Calculated properties

rVV10 gives CSe2 (Cmce) (at 1 GPa) an enthalpy relative to the R-3c phase of -15.82 meV atom⁻¹.